Formula, Space group, Case, Theory, Remark, Result
Ti10ON, P-1, "+2% uniaxial strain along [001], other dimensions held", PET-OMat-S (machine-learned potential), -, "energy relative to the unstrained cell 4.148 meV/atom; uniaxial stress, positive in tension 4.325 GPa"
η-AuSn4, "Ccce, orthorhombic", +1% uniaxial strain along [010], DFT-PBEsol, doubtful, energy relative to the unstrained cell 0.252 meV/atom